Calculated properties

Si(100)-(2×1), with one H on each dimer atom, after adding 2.5 HCl per nm², one impact of a neutral 25 eV Ar atom, projectile launched perpendicular to the surface, aimed to miss hydrogen 0.8 Å deep by 0.89 Å and silicon 2.1 Å deep by 0.40 Å, 0 K substrate, depths taken from the highest host atom, negative above it by r²SCAN molecular dynamics (remark: one trajectory, not a mean) → gain in potential energy (at 394.2 fs) 11.84 eV, gain in potential energy (at 434.8 fs) 9.54 eV